According to HSE06 on r2SCAN geometries, a Zn atom (bonded to 4 O at 1.88 to 2.11 Å) in amorphous oxide of Ga and Zn in the atomic ratio 1:1 (pristine, quenched model 7) (remark: such values missed their lab check; a learned potential made the glass) has a C_Q(⁶⁷Zn) of 23.2 MHz.

According to HSE06 on r2SCAN geometries, a Zn atom (neighbours O at 1.96, 1.98, 1.98 and 2.09 Å; nearest metal Zn at 2.71 Å; 2.54 Å from the defect) at an O vacancy (charge +2; the missing O was bonded to 2 Ga and 2 Zn; nearest metals Zn at 2.1 Å, Ga at 2.5 Å, Zn at 2.5 Å, Ga at 3.3 Å and Ga at 3.3 Å) in amorphous In-Ga-Zn oxide (In:Ga:Zn = 1:3:6) (remark: such values missed their lab check; a learned potential made the glass; includes a lasting rearrangement of the glass) has a C_Q(⁶⁷Zn) of 14.2 MHz and a quadrupolar asymmetry parameter ηQ of 0.57.

According to r2SCAN meta-GGA, a Zn atom (bonded to 4 O; 2.44 Å from the defect) at interstitial H (charge +1; as a hydroxyl; nearest metals Zn at 2.4 Å, Ga at 2.5 Å, In at 2.7 Å, In at 2.7 Å and In at 3.0 Å) in amorphous mixed oxide of indium, gallium and zinc in the atomic proportions 5:1:6 (remark: such values missed their lab check; a learned potential made the glass; includes a lasting rearrangement of the glass) has a C_Q(⁶⁷Zn) of 14.0 MHz and a quadrupolar asymmetry parameter ηQ of 0.83.

At the LAK on r2SCAN geometries level, a Zn atom (bonded to 4 O and 1 H; to 5 O without the defect; 1.99 Å from the defect) at an O vacancy holding two H (charge +2; as one H on metal and a hydroxyl; the missing O was bonded to 1 In and 3 Zn; nearest metals Zn at 1.7 Å, In at 1.9 Å, Zn at 2.2 Å, Zn at 2.7 Å and In at 3.3 Å) in amorphous oxide of In and Zn in the atomic ratio 1:2 (remark: such values missed their lab check; a learned potential made the glass) shows a C_Q(⁶⁷Zn) of -12.0 MHz.

At the LAK on r2SCAN geometries level, a Zn atom (bonded to 4 O; 3.84 Å from the defect) at interstitial H (charge +1; as a hydroxyl; nearest metals Zn at 2.3 Å, Zn at 2.4 Å, Zn at 2.4 Å, Ga at 2.6 Å and Zn at 3.1 Å) in amorphous oxide of Ga and Zn in the atomic ratio 1:5 (remark: such values missed their lab check; a learned potential made the glass; includes a lasting rearrangement of the glass) shows a C_Q(⁶⁷Zn) of 17.9 MHz.

At the HSE06 on r2SCAN geometries level, a Zn atom (bonded to 4 O at 1.91 to 2.00 Å) (the higher in coupling of 2 such) in amorphous In-Ga-Zn oxide (In:Ga:Zn = 2:1:2) (defect-free, quenched sample 5) (remark: such values missed their lab check; a learned potential made the glass) shows a C_Q(⁶⁷Zn) of -19.1 MHz.

According to HSE06 on r2SCAN geometries, a Zn atom (bonded to 4 O; 3.97 Å from the defect) at an O vacancy (charge +2; the missing O was bonded to 4 Zn; nearest metals Zn at 1.9 Å, Zn at 2.0 Å, Zn at 2.2 Å, Zn at 2.5 Å and Zn at 3.4 Å) in amorphous mixed oxide of indium, gallium and zinc in the atomic proportions 1:1:4 (remark: such values missed their lab check; a learned potential made the glass; includes a lasting rearrangement of the glass) has a C_Q(⁶⁷Zn) of 29.8 MHz.

According to HSE06 on r2SCAN geometries, a Zn atom (with a share of the trapped electrons; neighbours O at 1.92 and 1.98 Å; nearest metal Zn at 2.49 Å; 3.0 Å from the defect) at interstitial H (charge -1; as a hydroxyl; nearest metals Zn at 2.4 Å, Zn at 2.4 Å, Zn at 2.4 Å, Zn at 2.6 Å and Zn at 2.7 Å) in amorphous oxide of In and Zn in the atomic ratio 1:5 (remark: such values missed their lab check; a learned potential made the glass; metals trap two of the electrons, and in HSE06 such forms are almost never as stable as charge +1; includes a lasting rearrangement of the glass) has a C_Q(⁶⁷Zn) of 45.9 MHz and a quadrupolar asymmetry parameter ηQ of 0.67.

According to LAK on r2SCAN geometries, a Zn atom (bonded to 4 O; 3.77 Å from the defect) at an O vacancy (charge +2; the missing O was bonded to 1 In and 3 Zn; nearest metals Zn at 2.1 Å, Zn at 2.1 Å, In at 2.5 Å, Zn at 2.8 Å and In at 3.3 Å) in amorphous oxide of In and Zn in the atomic ratio 1:3 (remark: such values missed their lab check; a learned potential made the glass) has a C_Q(⁶⁷Zn) of -25.9 MHz.

According to LAK on r2SCAN geometries, a Zn atom (bonded to 4 O and 1 H; to 5 O without the defect; 1.77 Å from the defect) at interstitial H (charge -1; as H on metal; nearest metals Zn at 1.8 Å, Zn at 1.8 Å, Zn at 2.5 Å, Zn at 2.7 Å and In at 3.0 Å) in amorphous In-Ga-Zn oxide (In:Ga:Zn = 1:1:2) (remark: such values missed their lab check; a learned potential made the glass; usually not the lowest form at this charge) has a C_Q(⁶⁷Zn) of 18.3 MHz.

According to HSE06 on r2SCAN geometries, a Zn atom (neighbours O at 1.93, 1.95, 1.97 and 2.06 Å; nearest metal Zn at 2.98 Å; 2.24 Å from the defect) at an O vacancy (charge +2; the missing O was bonded to 1 Ga and 3 Zn; nearest metals Ga at 1.8 Å, Zn at 2.2 Å, Zn at 2.3 Å, Zn at 2.3 Å and Zn at 3.1 Å) in amorphous oxide of Ga and Zn in the atomic ratio 1:2 (remark: such values missed their lab check; a learned potential made the glass; the sign means little, as η is near 1) has a C_Q(⁶⁷Zn) of 8.3 MHz and a quadrupolar asymmetry parameter ηQ of 0.95.

According to HSE06 on r2SCAN geometries, a Zn atom (bonded to 4 O; 3.45 Å from the defect) at an O vacancy (charge 0; the missing O was bonded to 1 In, 1 Ga and 1 Zn; nearest metals In at 2.3 Å, Zn at 2.3 Å, Ga at 2.6 Å, Ga at 2.6 Å and Zn at 3.2 Å) in amorphous mixed oxide of indium, gallium and zinc in the atomic proportions 1:4:1 (remark: such values missed their lab check; a learned potential made the glass; it may ionize in a larger cell; includes a lasting rearrangement of the glass) has a C_Q(⁶⁷Zn) of -5.4 MHz.